First-principles data

compound	case	method	remark	out-of-plane zero-field polarization of the structure at the film center [μC/cm²]	displacement field D in the middle of the film [μC/cm²]
short-circuited VN(001)/BaTiO3(001)/VN(001) heterostructure with BaTiO3 in the tetragonal P4mm phase	17 cation planes thick, ending in BaO, rock-salt VN strained to fit the film, abrupt single-domain model	r²SCAN+rVV10	not checked against measurements; carriers spilled into the film in r2SCAN+rVV10, so barriers and fields reflect a pinned band edge, not the interface	38.5	39.3